crystal	symmetry	case	functional	remark	result
TaW3	Immm, #71	+1% biaxial strain in the (001) plane	r²SCAN+SOC	-	DOS within ~0.2 eV of EF 0.335 states/eV per atom; mean Fermi velocity ⟨vF⟩ 7.485 10⁵ m/s; E_strain 4.723 meV per atom; average of the two in-plane principal stresses (tension taken as positive) 4.450 GPa
PtNiSi	P3m1, #156	+1.2% uniaxial strain along [1-100]	HSE06	-	DOS within ~0.2 eV of EF 0.294 states/eV per atom; E_strain 1.084 meV per atom; uniaxial stress (tension positive) 1.940 GPa
molybdenum mononitride (MoN)	P6_3/mmc, #194	+0.75% uniaxial strain along [0001]	AM05	-	DOS within ~0.2 eV of EF 0.376 states/eV per atom; E_strain 1.184 meV per atom; uniaxial stress (tension positive) 5.485 GPa
FeB-type manganese monoboride	Pnma, #62	-1% biaxial strain in the (100) plane	r²SCAN+rVV10	-	DOS within ~0.2 eV of EF 0.217 states/eV per atom; spin polarisation of the electronic states near the Fermi level -18.67 %; highest spin magnetic moment among all atomic sites 2.217 Bohr magnetons
ordered TaSi1.5Ge0.5C2	I-4m2, #119	-	PBEsol	doubtful	DOS within ~0.2 eV of EF 0.521 states/eV per atom
ordered Zr0.5Ti1.5Ge	I4mm, #107	-	LDA	-	DOS within ~0.2 eV of EF 0.987 states/eV per atom
La2Ru2GeSi	P4mm	at 2 GPa	r²SCAN	-	DOS within ~0.2 eV of EF 0.733 states/eV per atom
Ba4C3F	Pm-3m	on the lattice of Ba4O3F	PBEsol	-	DOS within ~0.2 eV of EF 1.187 states/eV per atom
B3GaAs4	P3m1	on the lattice of B3GaP4	PBEsol	-	DOS within ~0.2 eV of EF 0.133 states/eV per atom
CaY2InO	P4/mmm, #123	-	LDA	-	DOS within ~0.2 eV of EF 0.404 states/eV per atom
TiRu3	Pm-3m	-	LDA	-	DOS within ~0.2 eV of EF 1.115 states/eV per atom; mean Fermi velocity ⟨vF⟩ 4.463 10⁵ m/s
HfZnNi	I4mm, #107	-	HSE06	-	DOS within ~0.2 eV of EF 0.274 states/eV per atom; mean Fermi velocity ⟨vF⟩ 2.233 10⁵ m/s